Relaxed structures from a DFT study of a Ga dangling bond (backed by three As) near the interface of HfO2 on GaAs(110)

They can include metastable forms and reference structures, such as a clean host or a free molecule. Learned potentials proposed many of the starting structures, and made any amorphous part.

A reaction's end (As48Ga48H5Hf39O78, charge +1), relaxed in r2SCAN:
218
Lattice="11.3358 0 0 0 12.0234 0 -0.0142 0.5917 27.5038" pbc="T T T"
Ga 8.209 2.263 0.12
As 1.249 0.107 0.303
As 6.897 4.365 0.291
Ga 2.828 2.05 0.434
As 1.31 4.038 0.431
Ga 8.685 10.377 0.478
Ga 8.49 6.166 0.628
As 7.329 8.323 0.647
Ga 2.656 10.153 0.58
As 1.295 8.077 0.723
Ga 2.621 6.02 0.804
Ga 5.835 0.189 2.191
As 9.81 2.176 2.197
Ga 0.013 0.231 2.399
As 4.29 2.121 2.413
Ga 5.651 4.173 2.414
As 4.304 10.244 2.374
Ga 11.296 4.09 2.457
As 4.314 6.205 2.502
Ga 5.689 8.24 2.496
As 9.957 10.253 2.542
As 9.94 6.143 2.558
Ga 11.245 8.201 2.695
As 7.069 0.173 4.34
Ga 8.503 2.159 4.299
As 1.426 0.216 4.423
Ga 2.907 2.166 4.437
As 1.453 4.157 4.405
As 7.072 4.15 4.418
Ga 2.858 10.242 4.4
Ga 2.846 6.188 4.481
Ga 8.46 6.159 4.497
As 1.46 8.21 4.55
As 7.094 8.2 4.487
Ga 8.484 10.224 4.477
As 9.915 2.186 6.333
Ga 0.008 0.196 6.44
Ga 5.674 0.18 6.357
Ga 0.013 4.18 6.387
Ga 5.674 4.174 6.437
As 4.244 10.213 6.427
As 9.939 10.204 6.449
As 4.264 2.175 6.466
As 4.271 6.186 6.478
As 9.924 6.184 6.458
Ga 0.004 8.195 6.518
Ga 5.659 8.208 6.462
Ga 8.498 2.19 8.341
As 1.446 4.195 8.372
As 7.075 4.186 8.449
Ga 8.495 6.192 8.447
Ga 2.822 10.218 8.437
Ga 8.521 10.196 8.43
As 7.096 12.194 8.353
As 1.404 0.191 8.477
Ga 2.833 2.177 8.455
Ga 2.857 6.193 8.482
As 1.441 8.186 8.501
As 7.08 8.208 8.459
As 9.968 2.215 10.322
Ga 5.642 12.206 10.319
Ga 0.063 4.204 10.359
Ga 5.612 4.187 10.435
As 9.926 6.176 10.439
Ga 5.621 8.238 10.432
As 10.012 10.169 10.404
As 4.216 2.167 10.477
As 4.238 6.215 10.519
Ga 0.048 8.139 10.513
As 4.178 10.225 10.469
Ga 0.015 12.228 10.52
Ga 8.48 2.296 12.222
As 7.243 12.215 12.183
As 1.52 4.176 12.332
Ga 8.371 6.221 12.323
Ga 8.499 10.141 12.271
As 7.012 4.204 12.435
As 7.006 8.233 12.43
Ga 2.743 10.218 12.514
Ga 2.915 2.14 12.593
As 1.432 8.13 12.581
As 1.353 12.238 12.644
Ga 2.967 6.153 12.659
Ga 5.692 12.098 13.955
Ga 11.324 4.513 14.142
As 9.971 2.391 14.205
As 9.623 6.214 14.402
Ga 11.181 8.07 14.447
As 4.165 10.233 14.428
As 9.929 10.229 14.361
Ga 5.698 4.17 14.537
Ga 5.661 8.255 14.51
Ga 11.156 0.341 14.644
As 4.353 2.063 14.578
As 4.306 6.197 14.758
H 8.931 2.435 15.301
H 8.782 10.127 15.341
O 1.155 5.125 15.403
O 6.557 11.672 15.586
H 6.641 8.487 15.705
O 7.032 4.14 15.962
O 0.398 8.041 16.322
O 0.08 0.717 16.518
Hf 4.369 11.936 16.629
Hf 8.332 5.631 16.754
Hf 1.585 6.253 16.852
O 8.694 7.905 17.213
O 9.065 3.837 17.329
O 6.539 6.321 17.438
Hf 10.293 9.034 17.419
Hf 7.241 11.632 17.4
O 3.085 1.197 17.477
O 5.859 1.206 17.455
O 2.732 10.76 17.498
Hf 6.931 2.88 17.625
O 8.538 1.33 17.696
Hf 10.39 2.355 17.676
O 2.897 4.921 17.709
O 3.237 7.497 17.656
O 9.02 10.678 17.733
O 5.378 10.527 17.773
O 5.1 3.796 17.852
O 0.229 5.536 18.041
Hf 4.65 5.953 18.026
Hf 1.307 12.207 18.077
O 1.089 2.471 18.206
Hf 3.224 3.026 18.395
Hf 3.715 9.307 18.5
O 0.053 10.429 18.724
O 8.731 5.976 18.759
Hf 7.43 7.585 18.95
O 10.823 0.941 19.138
O 10.657 7.939 19.083
O 5.295 7.778 19.241
O 7.28 11.786 19.495
Hf 9.354 11.675 19.598
O 7.164 3.225 19.663
O 10.432 3.474 19.681
Hf 10.559 5.906 19.664
O 2.161 9.087 19.885
O 7.747 9.3 19.868
O 1.947 0.68 19.995
O 4.357 2.145 20.039
O 4.938 5.238 19.982
O 2.263 3.756 20.058
O 4.228 10.365 20.23
Hf 0.179 9.155 20.433
Hf 0.736 2.412 20.457
Hf 6.303 10.475 20.666
O 7.263 6.839 20.842
Hf 8.782 3.383 20.943
O 8.956 1.241 20.965
Hf 5.54 3.452 20.981
O 0.679 6.392 21.046
O 10.146 10.611 21.116
O 9.414 5.277 21.241
Hf 3.51 0.59 21.252
Hf 5.271 6.789 21.285
O 3.3 7.067 21.453
Hf 2.274 5.168 21.572
O 5.448 12.103 21.613
O 10.066 8.045 21.702
Hf 3.146 9.163 21.763
O 5.312 8.822 21.889
O 0.177 1.277 22.095
O 0.893 3.7 22.119
O 7.228 4.332 22.126
O 4.12 4.291 22.246
O 1.161 8.914 22.267
O 7.542 10.842 22.353
O 2.904 1.875 22.579
Hf 8.184 6.253 22.6
O 3.073 11.062 22.579
O 5.934 2.311 22.712
Hf 9.204 9.569 22.769
Hf 9.677 0.877 22.866
O 9.328 2.975 22.858
Hf 0.209 7.24 23.095
O 5.885 6.495 23.195
O 1.789 5.887 23.392
O 7.753 8.256 23.358
Hf 6.263 12.268 23.419
O 9.999 6.043 23.629
Hf 0.941 2.419 23.762
O 10.036 11.134 23.817
Hf 5.812 8.644 23.934
O 3.547 8.807 23.947
Hf 4.231 3.041 23.969
Hf 7.613 3.173 24.029
O 7.92 1.126 24.052
O 10.266 8.59 24.202
O 5.544 10.598 24.315
O 4.594 0.956 24.496
O 7.821 5.317 24.497
O 10.712 1.441 24.619
Hf 3.415 11.387 24.575
O 1.724 12.448 24.672
O 2.431 3.211 24.84
O 4.016 5.036 24.798
O 0.187 4.215 24.897
O 5.929 3.52 25.023
Hf 5.827 5.672 25.221
O 0.89 7.268 25.182
Hf 2.042 5.247 25.304
O 0.969 9.873 25.337
Hf 9.825 5.083 25.399
Hf 11.31 11.669 25.414
O 5.69 7.611 25.579
Hf 2.561 8.534 25.677
O 8.825 3.363 25.794
Hf 10.738 8.574 26.111
O 3.426 10.31 26.321
O 3.121 6.764 26.431
O 9.74 6.785 26.577
O 10.013 10.428 26.609
H 3.877 2.626 26.79
H 6.409 8.896 26.96
As 7.026 0.705 27.492

A reaction's end (As48Ga48H5Hf39O78, charge +1), relaxed in r2SCAN:
218
Lattice="11.3358 0 0 0 12.0234 0 -0.0142 0.5917 27.5038" pbc="T T T"
Ga 8.207 2.266 0.118
As 1.253 0.11 0.302
As 6.898 4.37 0.292
Ga 2.837 2.049 0.434
As 1.324 4.038 0.437
Ga 8.69 10.379 0.49
Ga 8.496 6.166 0.633
As 7.338 8.323 0.647
Ga 2.658 10.155 0.577
As 1.295 8.08 0.723
Ga 2.625 6.026 0.804
Ga 5.846 0.187 2.197
As 9.817 2.177 2.195
Ga 0.02 0.232 2.398
As 4.302 2.119 2.414
Ga 5.659 4.174 2.414
As 4.314 10.242 2.366
Ga 11.307 4.087 2.457
As 4.323 6.208 2.5
Ga 5.7 8.241 2.493
As 9.952 6.141 2.558
As 9.965 10.255 2.555
Ga 11.252 8.202 2.696
As 7.085 0.17 4.347
Ga 8.517 2.157 4.298
As 1.438 0.214 4.418
Ga 2.921 2.161 4.436
As 7.085 4.149 4.416
As 1.469 4.154 4.402
Ga 2.87 10.241 4.388
Ga 2.857 6.188 4.477
Ga 8.476 6.155 4.497
As 1.472 8.21 4.548
As 7.112 8.197 4.482
Ga 8.501 10.223 4.499
As 9.934 2.181 6.33
Ga 0.026 0.191 6.436
Ga 5.696 0.175 6.363
Ga 0.033 4.173 6.385
Ga 5.686 4.171 6.432
As 4.264 10.21 6.409
As 4.284 2.168 6.464
As 4.286 6.185 6.471
As 9.946 6.18 6.454
Ga 0.021 8.194 6.519
Ga 5.678 8.205 6.451
As 9.953 10.202 6.482
Ga 8.52 2.186 8.337
As 1.472 4.183 8.367
As 7.099 4.181 8.435
Ga 8.517 6.185 8.44
As 7.109 8.205 8.444
Ga 2.842 10.213 8.408
As 7.124 12.187 8.362
As 1.422 0.182 8.47
Ga 2.859 2.164 8.454
Ga 2.871 6.189 8.471
As 1.457 8.185 8.502
Ga 8.553 10.193 8.489
As 9.984 2.211 10.315
Ga 0.085 4.194 10.348
Ga 5.694 12.204 10.339
Ga 5.653 4.168 10.425
As 9.959 6.166 10.422
Ga 5.639 8.216 10.394
As 4.223 10.219 10.426
As 4.25 2.157 10.476
As 4.274 6.193 10.496
Ga 0.062 8.144 10.515
As 10.008 10.167 10.501
Ga 0.023 12.222 10.505
As 7.294 12.197 12.218
Ga 8.541 2.282 12.251
As 1.531 4.179 12.326
Ga 8.443 6.182 12.329
As 7.098 8.229 12.347
Ga 2.653 10.206 12.334
As 7.058 4.183 12.422
Ga 8.613 10.154 12.507
Ga 2.922 2.145 12.568
Ga 2.996 6.138 12.611
As 1.451 8.095 12.572
As 1.348 12.26 12.614
Ga 5.707 12.215 13.955
As 10.053 2.369 14.216
Ga 0.023 4.54 14.161
As 3.93 10.549 14.338
As 9.668 6.255 14.42
Ga 5.977 7.822 14.429
Ga 11.177 8.212 14.434
Ga 5.748 4.125 14.514
As 4.323 2.106 14.59
H 4.731 9.27 14.648
Ga 11.128 12.243 14.642
As 4.321 6.117 14.738
As 9.794 10.209 14.692
H 8.993 2.433 15.296
O 1.233 5.175 15.376
H 6.737 8.417 15.643
O 6.425 11.647 15.607
O 7.038 4.134 15.958
O 0.398 8.051 16.328
O 0.082 0.723 16.525
Hf 4.364 11.963 16.682
Hf 8.339 5.633 16.767
Hf 1.538 6.29 16.869
O 8.656 7.902 17.234
O 9.049 3.83 17.343
O 6.527 6.315 17.428
Hf 10.238 9.076 17.363
Hf 7.244 11.636 17.386
O 3.069 1.216 17.5
O 5.85 1.209 17.483
O 2.732 10.766 17.507
Hf 6.922 2.889 17.633
O 3.233 7.506 17.616
O 8.51 1.326 17.654
Hf 10.383 2.342 17.664
O 2.869 4.947 17.73
O 5.079 3.8 17.843
O 5.363 10.505 17.773
O 8.979 10.674 17.82
O 0.165 5.517 18.006
Hf 4.635 5.952 18.026
Hf 1.281 12.195 18.083
O 1.066 2.478 18.218
Hf 3.196 3.047 18.405
Hf 3.701 9.3 18.503
O 0.061 10.424 18.698
O 8.7 5.966 18.773
Hf 7.408 7.585 18.958
O 10.786 0.939 19.138
O 10.641 7.933 19.062
O 5.27 7.768 19.238
O 7.239 11.795 19.481
Hf 9.315 11.688 19.634
O 7.15 3.228 19.666
O 10.411 3.472 19.693
Hf 10.54 5.92 19.655
O 2.15 9.068 19.877
O 7.706 9.294 19.896
O 1.917 0.681 20.003
O 4.332 2.155 20.044
O 4.923 5.236 19.981
O 2.237 3.763 20.067
O 4.202 10.373 20.234
Hf 0.162 9.146 20.397
Hf 0.71 2.416 20.462
Hf 6.275 10.485 20.667
O 7.239 6.835 20.848
O 8.919 1.25 20.986
Hf 8.768 3.398 20.95
Hf 5.524 3.454 20.983
O 0.666 6.393 21.037
O 10.135 10.601 21.108
O 9.401 5.29 21.241
Hf 3.484 0.595 21.255
Hf 5.249 6.785 21.292
O 3.28 7.068 21.457
Hf 2.253 5.172 21.577
O 5.423 12.115 21.618
O 10.041 8.04 21.699
Hf 3.123 9.166 21.762
O 5.291 8.823 21.886
O 0.15 1.285 22.103
O 0.875 3.702 22.128
O 7.211 4.343 22.13
O 4.107 4.299 22.248
O 1.139 8.917 22.251
O 7.532 10.86 22.347
O 2.886 1.881 22.586
Hf 8.172 6.266 22.6
O 3.051 11.065 22.582
O 5.921 2.321 22.718
Hf 9.191 9.575 22.761
Hf 9.654 0.892 22.885
O 9.313 2.991 22.868
Hf 0.193 7.25 23.087
O 5.866 6.504 23.203
O 1.767 5.892 23.394
O 7.736 8.268 23.355
Hf 6.248 12.277 23.419
O 9.986 6.05 23.631
Hf 0.927 2.424 23.768
O 10.021 11.141 23.818
Hf 5.795 8.65 23.931
O 3.531 8.807 23.943
Hf 4.215 3.05 23.973
Hf 7.591 3.186 24.03
O 7.9 1.139 24.064
O 10.252 8.599 24.2
O 5.527 10.605 24.308
O 4.58 0.964 24.5
O 7.804 5.329 24.5
O 10.697 1.449 24.632
Hf 3.4 11.396 24.573
O 1.709 12.457 24.673
O 2.417 3.219 24.846
O 3.999 5.046 24.795
O 0.173 4.222 24.907
O 5.911 3.532 25.03
Hf 5.809 5.684 25.223
O 0.88 7.278 25.182
Hf 2.027 5.255 25.305
O 0.961 9.88 25.335
Hf 9.809 5.089 25.396
Hf 11.298 11.673 25.414
O 5.676 7.625 25.582
Hf 2.553 8.539 25.675
O 8.809 3.37 25.794
Hf 10.732 8.578 26.106
O 3.42 10.315 26.316
O 3.113 6.77 26.43
O 9.738 6.788 26.579
O 10.012 10.434 26.616
H 3.883 2.624 26.788
H 6.423 8.893 26.957
As 7.032 0.704 27.499

A reaction's end (As48Ga48H5Hf39O78, charge +1), relaxed in r2SCAN:
218
Lattice="11.3358 0 0 0 12.0234 0 -0.0142 0.5917 27.5038" pbc="T T T"
Ga 8.208 2.267 0.116
As 1.253 0.11 0.303
As 6.9 4.371 0.293
Ga 2.836 2.049 0.433
As 1.324 4.038 0.436
Ga 8.691 10.38 0.486
Ga 8.497 6.167 0.63
As 7.338 8.325 0.645
Ga 2.657 10.155 0.579
As 1.295 8.081 0.723
Ga 2.624 6.026 0.804
Ga 5.846 0.188 2.193
As 9.817 2.177 2.195
Ga 0.021 0.233 2.398
As 4.302 2.12 2.412
Ga 5.659 4.175 2.412
As 4.313 10.244 2.369
Ga 11.306 4.087 2.455
As 4.323 6.208 2.499
Ga 5.698 8.242 2.487
As 9.953 6.142 2.556
As 9.966 10.256 2.552
Ga 11.252 8.203 2.695
As 7.085 0.17 4.342
Ga 8.516 2.158 4.297
As 1.437 0.215 4.42
Ga 2.921 2.163 4.433
As 7.085 4.15 4.414
As 1.468 4.155 4.4
Ga 2.869 10.243 4.393
Ga 2.856 6.189 4.475
Ga 8.475 6.156 4.491
As 1.471 8.211 4.546
As 7.112 8.198 4.474
Ga 8.501 10.224 4.493
As 9.932 2.183 6.33
Ga 0.026 0.194 6.437
Ga 5.695 0.175 6.356
Ga 0.033 4.174 6.383
Ga 5.687 4.172 6.428
As 9.946 6.181 6.448
Ga 5.673 8.207 6.436
As 4.26 10.212 6.418
As 4.287 2.168 6.458
As 4.285 6.185 6.47
Ga 0.02 8.197 6.515
As 9.954 10.204 6.475
Ga 8.521 2.186 8.339
Ga 2.867 2.164 8.448
As 1.478 4.178 8.361
As 7.095 4.18 8.436
Ga 8.516 6.18 8.432
As 7.109 8.207 8.425
Ga 2.839 10.219 8.425
As 7.118 12.191 8.356
As 1.423 0.19 8.472
Ga 2.868 6.191 8.469
As 1.457 8.188 8.497
Ga 8.548 10.202 8.476
As 9.973 2.208 10.324
Ga 0.097 4.175 10.342
Ga 5.601 8.234 10.346
Ga 5.684 12.2 10.329
Ga 5.642 4.173 10.421
As 9.984 6.152 10.396
As 4.245 2.159 10.477
As 4.261 6.198 10.503
Ga 0.066 8.149 10.509
As 4.199 10.232 10.461
As 10.024 10.178 10.475
Ga 0.04 12.232 10.517
As 7.265 8.227 12.152
As 7.271 12.197 12.213
Ga 8.507 2.281 12.252
As 1.519 4.172 12.333
Ga 8.498 6.117 12.311
As 7.029 4.194 12.429
Ga 2.693 10.218 12.451
Ga 8.671 10.224 12.499
Ga 2.921 2.14 12.576
Ga 2.944 6.159 12.603
As 1.437 8.122 12.565
As 1.356 12.255 12.63
H 6.418 8.027 13.411
Ga 5.695 12.131 13.965
As 10.013 2.348 14.206
Ga 11.323 4.5 14.16
As 9.665 6.251 14.413
Ga 11.174 8.203 14.43
As 4.068 10.316 14.403
Ga 5.72 4.156 14.537
As 4.34 2.079 14.574
Ga 11.132 12.249 14.645
As 4.21 6.124 14.744
As 9.801 10.21 14.692
Ga 5.264 8.289 14.902
H 8.963 2.415 15.294
O 1.15 5.052 15.445
O 6.475 11.667 15.613
H 6.449 8.522 15.88
O 7.022 4.142 15.96
O 0.391 8.026 16.322
O 0.079 0.735 16.523
Hf 4.36 11.949 16.656
Hf 8.326 5.638 16.757
Hf 1.556 6.257 16.843
O 8.648 7.899 17.213
O 9.057 3.837 17.321
O 6.517 6.307 17.438
Hf 10.234 9.068 17.358
Hf 7.238 11.637 17.404
O 3.072 1.209 17.486
O 5.848 1.215 17.476
O 2.727 10.765 17.501
Hf 6.92 2.887 17.636
O 3.254 7.511 17.61
O 8.517 1.332 17.685
Hf 10.385 2.352 17.669
O 2.878 4.942 17.744
O 5.361 10.528 17.793
O 8.978 10.67 17.819
O 5.082 3.8 17.855
O 0.211 5.545 18.05
Hf 4.636 5.947 18.057
Hf 1.284 12.201 18.079
O 1.073 2.48 18.219
Hf 3.201 3.034 18.407
Hf 3.695 9.307 18.506
O 0.061 10.426 18.693
O 8.704 5.968 18.762
Hf 7.408 7.585 18.954
O 10.799 0.942 19.142
O 10.617 7.947 19.067
O 5.271 7.769 19.25
O 7.246 11.802 19.5
Hf 9.322 11.696 19.628
O 7.15 3.231 19.669
O 10.411 3.472 19.686
Hf 10.539 5.937 19.661
O 2.148 9.069 19.877
O 7.698 9.294 19.891
O 1.924 0.683 20
O 4.338 2.15 20.049
O 4.921 5.236 20
O 2.246 3.756 20.072
O 4.199 10.373 20.241
Hf 0.159 9.155 20.396
Hf 0.713 2.418 20.461
Hf 6.275 10.488 20.67
O 7.244 6.834 20.846
Hf 8.77 3.399 20.949
O 8.928 1.254 20.986
Hf 5.526 3.451 20.992
O 0.667 6.398 21.047
O 10.133 10.606 21.107
O 9.402 5.29 21.243
Hf 3.485 0.594 21.259
Hf 5.255 6.795 21.298
O 3.283 7.07 21.459
Hf 2.257 5.172 21.576
O 5.422 12.114 21.628
O 10.041 8.042 21.699
Hf 3.122 9.167 21.765
O 5.293 8.827 21.894
O 0.157 1.284 22.103
O 0.876 3.705 22.128
O 7.213 4.342 22.133
O 4.105 4.291 22.256
O 1.137 8.923 22.251
O 7.53 10.857 22.353
O 2.888 1.878 22.593
Hf 8.175 6.266 22.601
O 3.051 11.065 22.587
O 5.925 2.319 22.724
Hf 9.192 9.576 22.762
Hf 9.659 0.894 22.884
O 9.316 2.992 22.869
Hf 0.196 7.251 23.085
O 5.87 6.505 23.206
O 1.772 5.894 23.395
O 7.739 8.268 23.358
Hf 6.252 12.276 23.426
O 9.989 6.052 23.631
Hf 0.931 2.426 23.767
O 10.025 11.143 23.817
Hf 5.799 8.652 23.936
O 3.533 8.808 23.946
Hf 4.218 3.047 23.98
Hf 7.595 3.185 24.03
O 7.905 1.138 24.065
O 10.254 8.6 24.199
O 5.529 10.605 24.317
O 4.583 0.963 24.506
O 7.808 5.328 24.5
O 10.701 1.451 24.631
Hf 3.402 11.397 24.577
O 1.712 12.457 24.678
O 2.418 3.22 24.85
O 4.003 5.045 24.801
O 0.176 4.224 24.906
O 5.916 3.532 25.033
Hf 5.813 5.684 25.223
O 0.882 7.279 25.182
Hf 2.029 5.256 25.305
O 0.963 9.881 25.336
Hf 9.812 5.09 25.396
Hf 11.3 11.674 25.413
O 5.677 7.624 25.585
Hf 2.554 8.54 25.676
O 8.813 3.371 25.797
Hf 10.734 8.579 26.105
O 3.421 10.315 26.321
O 3.113 6.771 26.432
O 9.74 6.789 26.579
O 10.012 10.435 26.615
H 3.884 2.624 26.788
H 6.424 8.895 26.953
As 7.032 0.705 27.497

A reaction's end (As48Ga48H5Hf39O78, charge +1), relaxed in r2SCAN:
218
Lattice="11.3358 0 0 0 12.0234 0 -0.0142 0.5917 27.5038" pbc="T T T"
Ga 8.209 2.267 0.119
As 1.254 0.11 0.302
As 6.899 4.372 0.292
Ga 2.838 2.05 0.433
As 1.325 4.04 0.436
Ga 8.69 10.378 0.489
Ga 8.498 6.166 0.634
Ga 2.66 10.155 0.577
As 1.295 8.081 0.721
As 7.337 8.322 0.654
Ga 2.626 6.027 0.804
Ga 5.847 0.188 2.199
As 9.819 2.178 2.197
Ga 0.022 0.233 2.4
As 4.302 2.121 2.415
Ga 5.661 4.175 2.417
As 4.314 10.243 2.37
Ga 11.308 4.089 2.459
As 4.324 6.209 2.501
Ga 5.701 8.242 2.504
As 9.952 6.142 2.563
As 9.967 10.255 2.554
Ga 11.254 8.202 2.697
As 7.085 0.173 4.35
Ga 8.519 2.16 4.303
As 1.44 0.216 4.422
Ga 2.923 2.164 4.438
As 1.47 4.157 4.406
As 7.087 4.151 4.42
Ga 2.872 10.242 4.395
Ga 2.86 6.19 4.48
Ga 8.478 6.158 4.506
As 7.112 8.2 4.495
Ga 8.503 10.226 4.499
As 1.473 8.211 4.551
As 9.938 2.187 6.337
Ga 0.029 0.196 6.442
Ga 5.693 0.179 6.366
Ga 0.037 4.18 6.392
Ga 5.692 4.174 6.438
As 4.262 10.212 6.421
As 4.284 2.175 6.467
As 4.289 6.187 6.476
As 9.946 6.184 6.467
Ga 0.024 8.197 6.523
Ga 5.679 8.21 6.468
As 9.958 10.205 6.479
Ga 8.526 2.185 8.347
As 1.466 4.196 8.382
As 7.104 4.182 8.444
Ga 2.842 10.22 8.426
As 7.127 12.19 8.359
As 1.428 0.193 8.476
Ga 2.858 2.177 8.458
Ga 2.877 6.198 8.477
Ga 8.518 6.19 8.458
As 1.458 8.188 8.509
As 7.111 8.209 8.464
Ga 8.555 10.197 8.482
As 9.982 2.202 10.333
Ga 5.704 12.212 10.338
Ga 0.056 4.199 10.354
Ga 5.654 4.177 10.432
Ga 5.654 8.254 10.429
As 4.224 10.237 10.445
As 4.256 2.163 10.475
As 4.291 6.213 10.499
As 9.931 6.18 10.461
Ga 0.063 8.144 10.524
As 10.032 10.179 10.476
Ga 0.05 12.223 10.524
As 7.29 12.213 12.226
Ga 8.536 2.299 12.271
As 1.518 4.148 12.315
As 7.045 4.198 12.441
Ga 8.424 6.207 12.398
As 7.111 8.284 12.396
Ga 2.74 10.199 12.425
Ga 8.649 10.191 12.468
Ga 2.919 2.114 12.557
Ga 2.946 6.12 12.562
As 1.461 8.11 12.568
As 1.374 12.221 12.637
Ga 5.677 12.137 13.948
As 10.069 2.372 14.226
Ga 0.051 4.545 14.171
H 5.406 6.877 14.202
As 9.697 6.252 14.448
Ga 11.193 8.217 14.431
As 4.094 10.277 14.405
Ga 5.724 4.038 14.516
Ga 5.926 8.754 14.46
As 4.308 2.037 14.582
Ga 11.137 12.24 14.642
As 4.233 6 14.718
As 9.801 10.209 14.679
H 9.019 2.419 15.319
O 1.291 5.202 15.356
O 6.475 11.629 15.594
H 6.668 8.503 15.79
O 7.021 4.118 15.952
O 0.403 8.055 16.331
O 0.079 0.719 16.526
Hf 4.361 11.933 16.647
Hf 8.323 5.624 16.757
Hf 1.531 6.298 16.881
O 8.649 7.901 17.224
O 9.035 3.822 17.337
O 6.512 6.32 17.407
Hf 10.231 9.075 17.355
Hf 7.237 11.626 17.393
O 3.075 1.197 17.488
O 5.85 1.199 17.45
O 2.727 10.755 17.488
Hf 6.92 2.875 17.63
O 3.227 7.492 17.618
O 8.515 1.319 17.676
Hf 10.38 2.34 17.661
O 2.872 4.936 17.712
O 5.079 3.793 17.844
O 5.366 10.511 17.781
O 8.979 10.671 17.819
O 0.153 5.502 17.992
Hf 4.635 5.942 18.034
Hf 1.285 12.191 18.076
O 1.07 2.475 18.208
Hf 3.195 3.032 18.395
Hf 3.697 9.296 18.493
O 0.061 10.42 18.691
O 8.689 5.961 18.761
Hf 7.4 7.582 18.947
O 10.794 0.94 19.139
O 10.637 7.927 19.052
O 5.264 7.762 19.233
O 7.239 11.798 19.49
Hf 10.532 5.915 19.646
Hf 9.316 11.695 19.628
O 7.147 3.221 19.665
O 10.41 3.472 19.686
O 2.148 9.064 19.867
O 7.694 9.289 19.882
O 1.919 0.68 19.997
O 4.332 2.149 20.039
O 4.924 5.233 19.98
O 2.239 3.759 20.058
O 4.198 10.367 20.227
Hf 0.158 9.143 20.387
Hf 0.711 2.414 20.456
Hf 6.271 10.483 20.662
O 7.236 6.834 20.841
Hf 8.765 3.396 20.947
O 8.921 1.252 20.985
Hf 5.522 3.448 20.98
O 0.662 6.387 21.025
O 10.129 10.598 21.099
O 9.397 5.29 21.233
Hf 3.482 0.593 21.252
Hf 5.248 6.783 21.292
O 3.278 7.065 21.449
Hf 2.251 5.169 21.57
O 5.418 12.111 21.617
O 10.039 8.039 21.694
Hf 3.121 9.163 21.754
O 5.289 8.82 21.882
O 0.152 1.284 22.099
O 0.874 3.701 22.122
O 7.21 4.342 22.126
O 4.106 4.298 22.243
O 1.136 8.914 22.241
O 7.528 10.856 22.345
O 2.886 1.88 22.582
Hf 8.17 6.266 22.595
O 3.048 11.062 22.577
O 5.92 2.319 22.715
Hf 9.19 9.575 22.756
Hf 9.655 0.894 22.883
O 9.313 2.993 22.865
Hf 0.191 7.249 23.081
O 5.865 6.503 23.201
O 1.765 5.891 23.387
O 7.736 8.267 23.35
Hf 6.248 12.276 23.416
O 9.985 6.048 23.625
Hf 0.927 2.425 23.764
O 10.022 11.141 23.813
Hf 5.794 8.65 23.927
O 3.53 8.805 23.939
Hf 4.215 3.05 23.969
Hf 7.592 3.187 24.028
O 7.899 1.139 24.06
O 10.252 8.598 24.194
O 5.525 10.605 24.305
O 4.579 0.964 24.496
O 7.803 5.33 24.496
O 10.697 1.45 24.629
Hf 3.399 11.396 24.569
O 1.708 12.458 24.67
O 2.416 3.22 24.841
O 3.999 5.047 24.792
O 0.173 4.223 24.904
O 5.911 3.533 25.026
Hf 5.81 5.685 25.221
O 0.881 7.278 25.176
Hf 2.026 5.256 25.301
O 0.961 9.881 25.331
Hf 9.808 5.091 25.393
Hf 11.298 11.673 25.412
O 5.677 7.626 25.579
Hf 2.553 8.54 25.672
O 8.809 3.372 25.793
Hf 10.732 8.579 26.102
O 3.419 10.316 26.313
O 3.113 6.771 26.428
O 9.738 6.789 26.577
O 10.011 10.433 26.612
H 3.883 2.626 26.787
H 6.416 8.89 26.968
As 7.033 0.705 27.5
